First-principles data

## amorphous ternary oxide containing indium and zinc in a mole ratio of 2 to 1, O atom (bonded to 2 In and 1 Zn; 3.04 Å from the defect) at an O vacancy holding two H (charge +2; as one H on metal and a hydroxyl; the missing O was bonded to 2 In and 2 Zn; nearest metals Zn at 2.2 Å, In at 2.2 Å, Zn at 2.3 Å, In at 2.6 Å and In at 2.9 Å)
DFT (r2SCAN) results
remark: not checked against measurements; a learned potential made the glass; includes a lasting rearrangement of the glass; without the cell's charged background, about 0.2 eV higher per unit of positive charge; with the core hole its sign may differ
initial-state O 1s binding-energy shift (relative to its element's mean in the defect-free film): -0.19 eV
initial-state O 1s binding-energy shift (relative to the same atom without the defect): 0.06 eV